{"compound": "(10-10) Zr30In5CBi18 surface", "space_group": "P-31m", "method": "DFT-r2SCAN", "γ_surf [J/m2]": 0.95}